First-principles data

Hf2N2Te (space group #139)
functional: r²SCAN+rVV10
ΔHf: -1.59 eV atom⁻¹

laurionite-type Pb(OH)Br
functional: r²SCAN+rVV10
ΔHf: -1.20 eV atom⁻¹

PaRh2Ga (space group #225)
functional: r2SCAN meta-GGA
remark: the magnetic order is undecided
total magnetic moment per atom: 0.10 Bohr magnetons per atom

InGa2AlSb4 (space group I-4)
functional: r2SCAN meta-GGA
volumetric mass density: 5.24 g/cm³
formation energy with respect to competing phases: 8 meV atom⁻¹
E_coh: 2.97 eV atom⁻¹

RbNaO (space group R-3m)
functional: r²SCAN+rVV10
atomic volume: 20.8 Å3/atom

MnVReO7 (space group R3)
functional: r²SCAN+U
atomic volume: 18.9 Å3/atom

Cu3Zn(OH)6Cl2 (space group P-3m1)
functional: DFT (PBEsol)
largest hopping integral in the frontier d bands: 0.077 eV
spread of the on-site energies of the frontier d orbitals: 0.00 eV
bandwidth of the frontier d states: 0.80 eV
dimensionality of the strong-hopping network: 2

LiMnCoGe (space group #216)
functional: DFT (PBE)
atomic volume: 11.9 Å3/atom

BaCd(SO4)2 (space group #5)
functional: HSE06 hybrid DFT
atomic volume: 15.3 Å3/atom

Co9Ga8Ge2 (space group #166)
functional: r2SCAN meta-GGA
total magnetic moment per atom: 0.12 Bohr magnetons per atom

La2YIr2 (space group #127)
functional: r2SCAN meta-GGA
total magnetic moment per atom: 0.00 Bohr magnetons per atom

ReNiOs (space group #40)
functional: r2SCAN meta-GGA
ΔHf: -0.07 eV atom⁻¹